DFT results

(-111)-oriented monoclinic ZrO2 with a hydroxylated surface holding 2.3 terminal OH, 2.3 bridged OH and 2.3 H2O per square nanometre, surface O atom (bonded to 4 Zr; 3.2 Å below the surface's top heavy atom; one of 6 alike); PBEsol ΔSCF on r²SCAN+rVV10 geometries (remark: its lab check passed, but had no case like this); O 1s binding energy (referenced to the vacuum level, calibrated to one measured line): 535.09 eV; ΔEB(O 1s) relative to the substrate line: 0.43 eV
α-cristobalite SiO2(101) with 4.9 single silanols per nm², surface O atom (bonded to H and Si, and to Hf of the adsorbate; 0.1 Å above the adsorbate-free surface's top heavy atom) beside the adsorbed product of the step O-Hf(NEtMe)2(OH)* + H2O → O-Hf(NEtMe)(OH)2* + HNEtMe (earlier: Hf(NEtMe)4 binds at O-H and loses NEtMe as HNEtMe, then H2O replaces the grafted group's NEtMe with OH, releasing HNEtMe), coverage 0.61 per nm²; HSE06 ΔSCF on r²SCAN+rVV10 geometries (remark: its lab check passed, but had no case like this; the product may have lower forms); EB(O 1s) (adsorbate-free surface E_vac = 0, calibrated to one experimental line): 539.48 eV; ΔEB(O 1s) relative to the substrate line: 1.53 eV
fluorinated monoclinic HfO2(-111), with 18.3 F per nm², surface O atom (bonded to 3 Hf; 3.2 Å below the adsorbate-free surface's top heavy atom) beside intact adsorbed SiMe2(NMe2)2, coverage 0.76 per nm²; HSE06 ΔSCF on r²SCAN+rVV10 geometries (remark: its lab check passed, but had no case like this; the surface is metastable, as it has a lower form; a bond of the surface opens); EB(O 1s) (adsorbate-free surface E_vac = 0, calibrated to one experimental line): 537.58 eV; ΔEB(O 1s) relative to the substrate line: -0.37 eV
bare TiN(100), O atom (in C5H2F5O2; bonded to H and C, and to Ti of the surface; donating an H bond to O) of reacted hexafluoroacetylacetone (enol) (split into C5H2F5O2 (on Ti) and F (on Ti)), coverage 0.86 per nm²; RPBE ΔSCF on r²SCAN+rVV10 geometries (remark: its lab check passed, but had no case like this; other products may be lower); Fermi-referenced O 1s XPS binding energy calibrated to a single measured peak: 533.95 eV
bare non-crystalline InGaZnO4, surface O atom (bonded to H, Ga and In; level with the adsorbate-free surface's top heavy atom) beside reacted HCOOH (split into CHO2 (on In and Zn) and H (on O)), coverage 0.86 × 10¹⁴ cm⁻²; HSE06 ΔSCF on r²SCAN+rVV10 geometries (remark: its lab check passed, but had no case like this; one small patch, and a learned potential made the glass; other products may be lower); EB(O 1s) (adsorbate-free surface E_vac = 0, calibrated to one experimental line): 538.74 eV; ΔEB(O 1s) relative to the substrate line: 2.69 eV
non-crystalline Al2O3 carrying 7.2 OH per nm² of surface, surface O atom (bonded to 3 Al; accepting an H bond from O; 2.9 Å below the adsorbate-free surface's top heavy atom) beside intact adsorbed TiBr4, coverage 0.90 × 10¹⁴ cm⁻²; HSE06 ΔSCF on r²SCAN+rVV10 geometries (remark: its lab check passed, but had no case like this; one small patch, and a learned potential made the glass; the surface is metastable, as it has a lower form; partly dissociated, with a bond stretched by over 18%; a bond of the surface opens); EB(O 1s) (adsorbate-free surface E_vac = 0, calibrated to one experimental line): 536.02 eV; ΔEB(O 1s) relative to the substrate line: 0.03 eV
bare NiSi(010), in the setting Pnma, whose b is the shortest axis, O atom (bonded to C, and to Si of the surface; accepting an H bond from O) of intact adsorbed acetylacetone (enol), coverage 0.89 per nm²; RPBE ΔSCF on r²SCAN+rVV10 geometries (remark: its lab check passed, but had no case like this; the thin slab distorts; the surface is metastable, as it has a lower form); Fermi-referenced O 1s XPS binding energy calibrated to a single measured peak: 532.31 eV
Mo(110), with half a layer of O in threefold hollows (2×1), O atom (in C2F3O2; bonded to C, and to 3 Mo of the surface) of reacted CF3COOH (split into C2F3O2 (on Mo) and H (on Mo)), coverage 0.89 per nm²; RPBE ΔSCF on r²SCAN+rVV10 geometries (remark: its lab check passed, but had no case like this; other products may be lower); Fermi-referenced O 1s XPS binding energy calibrated to a single measured peak: 532.27 eV
clean Si(100)-p(2×2) surface with asymmetric dimers, O atom (bonded to H and Si, and to Si of the surface) of intact adsorbed SiMe3(OH), coverage 0.85 × 10¹⁴ cm⁻²; PBEsol ΔSCF on r²SCAN+rVV10 geometries (remark: its lab check passed, but had no case like this; at best metastable, as a reacted form is lower); EB(O 1s) (adsorbate-free surface E_vac = 0, calibrated to one experimental line): 538.91 eV
orthorhombic Hf0.5Zr0.5O2 thin film between (111)-oriented TiN electrodes, with 5.6 additional oxygen atoms per square nanometer, O atom (bonded to 1 Hf at 2.04 Å and 3 Ti at 2.13 to 2.14 Å; 1.2 Å outside the electrode's outer plane that the polarization points towards) in a stack; PBEsol ΔSCF on r²SCAN geometries (remark: atoms' shifts narrowly missed their lab check; one small model of the interface; the oxide has a head-to-head domain wall; the oxide's binding energies are probably too high); XPS binding energy of O 1s with respect to the Fermi level, calibrated to a single experimental line: 531.42 eV